Calculated properties

We ran RPBE on a single Ru adatom on Cu(111) with both in-plane lattice constants reduced by 3% (remark: not checked against measurements) and found that its lowest hopping diffusion barrier is 0.036 eV.